willemite-II Si3N4 [I-43d], -2% uniaxial strain along [111] / HSE06@PBE / calculated E_gap: 5.4 eV; vs experiment: unstrained Si3N4 (amorphous): band gap 5.0 eV (298 K)
ordered Ge0.5Si2.5N4 [Pm], -0.8% isotropic strain within the (001) plane / GFN1-xTB (tight binding) / calculated E_gap: 4.0 eV
AlIn6BN2P6 [Imm2], +0.75% strain applied along the [010] axis / PBEsol+D3 / calculated E_gap: 0.0 eV
Zn3Cd3STe5 [Cm], -1% isotropic strain within the (001) plane / HSE06@PBE / calculated E_gap: 1.4 eV
RuPd3Pt2Si3 [Pm], -2.25% axial strain along [100] at fixed cross-section / DFT (PBEsol) / calculated E_gap: 0.0 eV
GaAl2In5S8 [C2] / optB86b-vdW / calculated E_gap: 0.0 eV
ordered Zr0.5Ti0.5Ir2 [F-43m] / DFT (r2SCAN) / calculated E_gap: 0.0 eV
Sn2W2S5Te3 [P3m1], +0.5% isotropic strain within the (0001) plane / rev-vdW-DF2 / calculated E_gap: 0.0 eV